DFT results

Crystal  Symmetry  Functional  Remark  E_f [eV per atom]
CdSnPAs  R3m  PBE  doubtful: it includes the strain energy of another functional's geometry  -0.03
As5Ga3In2  No. 5  TPSS  doubtful: it includes the strain energy of another functional's geometry  -0.27
Sc4AlN5  C2/m  PET-OMat-S (machine-learned potential)  -  -1.77
Co2GeLa  No. 166  vdW-DF  doubtful: it includes the strain energy of another functional's geometry  -0.19